Calculated properties

Cs2NiF5 (P4/mmm)
functional: DFT-PBEsol
bulk modulus: 26 GPa

HfZrIrCo (F-43m)
functional: DFT (r2SCAN)
remark: not the ground state
bulk modulus: 177 GPa

AuTi2Zr2 (Cmmm)
functional: DFT-PBEsol
bulk modulus: 119 GPa

Hf2N2Se (P63/mmc)
functional: PET-OMat-S (machine-learned potential)
bulk modulus: 163 GPa

Ga2TeSe (P-6m2)
functional: PET-OMat-S+D3(BJ) (machine-learned potential)
bulk modulus: 29 GPa

Al2Au2Cd2Sr (R-3m)
functional: DFT-PBEsol
bulk modulus: 69 GPa

Cu3Ta (Pmmn)
functional: DFT-PBEsol
bulk modulus: 193 GPa

BaSrSbCl (R3m)
functional: hybrid DFT (HSE06)
bulk modulus: 22 GPa

GaFe5 (P4/mmm)
functional: DFT-PBEsol
bulk modulus: 150 GPa

GaBiCl6 (R-3), on the lattice of BiAlCl6
functional: DFT (r2SCAN)
bulk modulus: 34 GPa

HfAg2MgSe4 (I-4)
functional: DFT-PBEsol
bulk modulus: 53 GPa

Rb2Cs4SbP (P-6m2)
functional: PET-MAD-S 1.6 (machine-learned potential)
bulk modulus: 11 GPa

Pt2Mo3Co3 (Pmm2)
functional: MACE-MPA-0 (machine-learned potential)
bulk modulus: 252 GPa

YPdCd (P-62m)
functional: PET-MAD-S 1.6 (machine-learned potential)
bulk modulus: 78 GPa

LaZn3O4 (Pm-3n)
functional: DFT-PBEsol
bulk modulus: 141 GPa

Al2Mg3S6 (R3), on the lattice of Mg3Al2Se6
functional: DFT-PBEsol
bulk modulus: 26 GPa